Calculated properties

crystal & symmetry & theory & result \\
\hline
NaSr₂BiO & P4/mmm & r²SCAN+rVV10 & hole mass (in the ab plane) 0.65 m_e; hole mass (along c) 0.066 m_e \\
Rb₃Pr₂PmO₆ & C2/m & r2SCAN & hole mass (at 12° from a) 2.6 m_e; hole mass (along b) 3.1 m_e; hole mass (at 12° from the normal to the ab plane) 5.5 m_e \\
GaAl₃N₄ & Cm & r2SCAN & hole mass (at 2° from the normal to the bc plane) 0.59 m_e; hole mass (along b) 2.8 m_e; hole mass (at 2° from c) 3.1 m_e \\
Na2MnSe2S & C2/m & r2SCAN & hole mass (at 3° from a) 0.47 m_e; hole mass (along b) 1.8 m_e; hole mass (at 3° from the normal to the ab plane) 2.0 m_e \\
Zn3Te2Se & Cc & r²SCAN+rVV10 & hole mass (at 2° from the normal to the ab plane) 0.32 m_e; hole mass (at 2° from a) 0.77 m_e; hole mass (along b) 0.94 m_e \\
Yb₂SiO₄(CO₃) & P-1 & r2SCAN & hole mass (at 3° from b) 7.2 m_e; hole mass (at 16° from the normal to the bc plane) 17 m_e; hole mass (at 16° from c) 35 m_e \\
KGaPH & P3m1 & r2SCAN & hole mass (in the ab plane) 0.49 m_e; hole mass (along c) 2.7 m_e \\
Tl3Mg2Cl7 & Cmmm & r²SCAN+rVV10 & hole mass (along c) 0.75 m_e; hole mass (along a) 1.4 m_e; hole mass (along b) 3.1 m_e \\
CuAu₂InO₆ & C2/c & r²SCAN+rVV10 & hole mass (at 7° from a) 2.8 m_e; hole mass (along b) 3.6 m_e; hole mass (at 7° from the normal to the ab plane) 6.7 m_e \\
Cu10Co4MnSn5S20 & I-4 & r2SCAN & hole mass (in the ab plane) 1.5 m_e \\
Na₃Ca₂TcO₆ & C2/m & r2SCAN & hole mass (at 10° from [101]) 4.2 m_e; hole mass (along b) 4.8 m_e; hole mass (at 9° from [10−1]) 12 m_e \\
calcite-type AlBO₃ & - & r2SCAN & hole mass (in the ab plane) 1.7 m_e; hole mass (along c) 2.4 m_e \\
Rb2PbU3S8 & R3m & r²SCAN+rVV10 & hole mass (in the ab plane) 7.1 m_e \\
AgCd₂InS₄ & I-42m & r²SCAN+rVV10 & hole mass (in the ab plane) 1.1 m_e; hole mass (along c) 0.67 m_e \\
KBaRhO₃ & C2/m & r2SCAN & hole mass (along b) 0.65 m_e; hole mass (along c) 30 m_e \\
CsSrYBr6 & P-31c & r²SCAN+rVV10 & hole mass (in the ab plane) 13 m_e; hole mass (along c) 5.7 m_e \\
K₂TlNpO₅ & Immm & r2SCAN & hole mass (along b) 0.71 m_e; hole mass (along a) 1.4 m_e \\
SrCuF₅ & C2/c & r2SCAN & hole mass (along b) 4.5 m_e; hole mass (normal to the bc plane) 14 m_e \\
CsGaUO₂(PO₄)₂ & P-1 & r2SCAN & hole mass (at 19° from c) 6.1 m_e; hole mass (at 17° from a) 18 m_e \\
Cs2Rb2ZnAs2 & R-3m & r²SCAN+rVV10 & hole mass (in the ab plane) 1.9 m_e; hole mass (along c) 1.2 m_e \\
CuC10N2H8I2Cl2 & P-1 & r²SCAN+rVV10 & hole mass (at 18° from b) 38 m_e \\
SbXeF₇ & P2₁/c & r²SCAN+rVV10 & hole mass (along b) 17 m_e; hole mass (at 14° from a) 22 m_e \\
NpCl2F5 & P-1 & r²SCAN+rVV10 & hole mass (along a) 0.33 m_e; hole mass (at 14° from the normal to the ac plane) 5.1 m_e \\
CrSn(SO₄)₂ & C2/m & r²SCAN+U & hole mass (at 19° from [10−1]) 7.2 m_e; hole mass (along b) 19 m_e; hole mass (at 21° from the normal to the ab plane) 31 m_e \\